{"formula": "interstitial O near the interface of amorphous HfO2 on monolayer MoS2", "case": "0.4 Å into the monolayer MoS2 from interface 1, bonded to 3 Hf at charge +1, bonded to 3 Hf at charge -2", "xc": "r2SCAN+rVV10", "remark": "one site in one model; one charge is only metastable; includes a wider rearrangement of the stack; the defect moves or rebonds away from this site; not converged with the cell's size; its depth differs with its charge; the same calculation in HSE06 missed its lab check", "transition level above valence band of monolayer MoS2 (0/-1) [eV]": 2.28}